LAK on r²SCAN geometries predicts that a Zn atom (bonded to 4 O; 3.75 Å from the defect) at an O vacancy holding one H (charge -1; as H on metal; the missing O was bonded to 2 In and 1 Ga; nearest metals Ga at 1.8 Å, In at 2.2 Å, In at 2.5 Å, Ga at 3.2 Å and In at 3.5 Å) in underdense amorphous InGaZnO₄ of density 5.24 g/cm³ (remark: such values missed their lab check; a learned potential made the glass; metals trap two of the electrons, and in HSE06 such forms are almost never as stable as charge +1; includes a lasting rearrangement of the glass) has a ⁶⁷Zn quadrupole coupling constant (C_Q) of 26.7 MHz.